Calculated properties

When rhombohedral ordered PbS$_{0.6}$Te$_{0.4}$ (R-3m) is calculated with LDA (remark: doubtful), the average electron effective mass is 0.12 mₑ.

We ran GLLB-SC on B3 MgTe and found that its average electron effective mass is 0.21 mₑ.

We ran GGA-PBEsol on rhombohedral CdZn$_2$O$_3$ (R3) (remark: doubtful: the gap is so narrow that the bands may be inverted) and found that its average electron effective mass is 0.07 mₑ.

We ran LDA on orthorhombic PbGePBr (Pmn2$_1$) and found that its average electron effective mass is 0.33 mₑ.

When monoclinic SiGeN$_2$O (Cc) is calculated with r²SCAN, the average electron effective mass is 0.42 mₑ.

When a sheet of Zn3Pb2SiCl18 is calculated with GGA-PBEsol, the average electron effective mass is 1.48 mₑ.

When a nanosheet of Janus SnSSe (2 layers) is calculated with LDA, the average electron effective mass is 0.33 mₑ.

We ran PBE+D3 on a sheet of InGa3Se4 (Cm) (1 layer) and found that its average electron effective mass is 0.16 mₑ.

When monoclinic CaBe$_2$AsP (C2/m) is calculated with GGA-PBE (remark: doubtful), the average electron effective mass is 0.45 mₑ.

When B1 CaSe is calculated with r²SCAN, the average electron effective mass is 0.40 mₑ.

When trigonal ordered Al$_{0.75}$Ga$_{0.25}$Te$_{0.5}$Se$_{0.5}$ (P3m1) is calculated with LDA, the average electron effective mass is 0.45 mₑ.

We ran RPBE on cubic ordered AlAs$_{0.25}$P$_{0.75}$ (P-43m) and found that its average electron effective mass is 0.31 mₑ.

We ran LDA on a nanosheet of hexagonal SnO$_2$ (P6$_3$mc) (3 layers) and found that its average electron effective mass is 0.27 mₑ.

When monoclinic ordered AlP$_{0.6}$Sb$_{0.4}$ (C2) is calculated with WC (remark: doubtful), the average electron effective mass is 0.32 mₑ.

When orthorhombic AlNbO$_4$ (Pbcn) is calculated with r2SCAN+rVV10, the average electron effective mass is 1.03 mₑ.

When B4Al4P6SbAs (Imm2) is calculated with SCAN (remark: doubtful: the gap is so narrow that the bands may be inverted), the average electron effective mass is 0.51 mₑ.

When monoclinic NbSb$_3$O$_{10}$ (Cm) is calculated with GGA-PBEsol, the average electron effective mass is 0.47 mₑ.

We ran GFN1-xTB (tight binding) on cubic ordered CuBr$_{0.75}$Cl$_{0.25}$ (P-43m) and found that its average electron effective mass is 0.34 mₑ.

When tetragonal Ba$_2$TiPbO$_6$ (P4mm) is calculated with r²SCAN, the average electron effective mass is 0.43 mₑ.

We ran GGA-PBE on cubic Ti$_4$Pt$_4$SnPb$_3$ (P-43m) and found that its average electron effective mass is 0.59 mₑ.

We ran rVV10 on monoclinic ordered Sn$_{0.5}$Ge$_{0.5}$F$_2$ (P2$_1$) (remark: doubtful) and found that its average electron effective mass is 0.79 mₑ.

When a nanosheet of rhombohedral PbAs$_2$Se$_2$Te$_2$ (R-3m) (2 layers) is calculated with rVV10, the average electron effective mass is 0.08 mₑ.

When orthorhombic ordered Na$_2$MgSe$_{1.5}$S$_{0.5}$ (Fmm2) is calculated with PBEsol+D3(BJ), the average electron effective mass is 0.25 mₑ.

When a nanosheet of monoclinic ordered GaSe$_{0.5}$S$_{0.5}$ (C2/m) (1 layer) is calculated with r2SCAN+D3(BJ), the average electron effective mass is 0.20 mₑ.